crystal & symmetry & system & method & remark & result \\
\hline
diamond-cubic Ge & Fd$\bar{3}$m & sulfur-hydrogen pair ($\mathrm{S_{Ge}}$–$\mathrm{H_{i}}$), ground-state configuration in each charge state & DD-r2SCAN & - & ΔV$_{rel}$ (q = +1, E$_F$ = E$_V$) 11.0 Å^3; relaxation volume in charge state +1 with the Fermi level at the conduction band minimum 18.7 Å^3; formation energy shift per percent of tensile biaxial (001) strain, q = +1, at E$_F$ = E$_V$ -66 meV/%; lowest slope of formation energy vs. tensile strain among defect orientations, uniaxial stress along [110], charge +1, Fermi level at the valence band maximum -76 meV/%; max. dE_f/dε over orientations (uniaxial stress ∥ [110], tensile ε > 0, q = +1, E$_F$ = E$_{VBM}$) 11 meV/% \\
4H-CSi & - & boron-gallium pair (BSi–GaSi), ground-state configuration in each charge state & r²SCAN & not checked against measurements & ΔV$_{rel}$ (q = -1, E$_F$ = E$_V$) -2.1 Å^3; relaxation volume in charge state -1 with the Fermi level at the conduction band minimum -2.4 Å^3; formation energy shift per percent of tensile biaxial (001) strain, q = -1, at E$_F$ = E$_V$ 112 meV/%; lowest slope of formation energy vs. tensile strain among defect orientations, uniaxial stress along [100], charge -1, Fermi level at the valence band maximum 17 meV/%; max. dE_f/dε over orientations (uniaxial stress ∥ [100], tensile ε > 0, q = -1, E$_F$ = E$_{VBM}$) 64 meV/% \\
AlCo & Pm$\bar{3}$m & one Ar atom captured by the Al monovacancy, argon with 8 Co and 6 Al in its coordination shell & r²SCAN & run without spin, though r2SCAN would give the crystal moments; rough, from a coarse k-mesh & V$_{rel}$ 10.3 Å^3 \\
NiSi$_2$ & Fm$\bar{3}$m & titanium-vacancy pair ($\mathrm{Ti_{i}}$–$\mathrm{V_{Ni}}$), in a hole beside the vacant site & r²SCAN & the real crystal may never be dilute in its defects & relaxation volume in a 192-site supercell 8.9 Å^3; d$_{min}$(defect–Si) 2.44 Å; Ti–vacancy-centre distance 2.63 Å; Bader net charge of the titanium atom forming the defect 1.09 e \\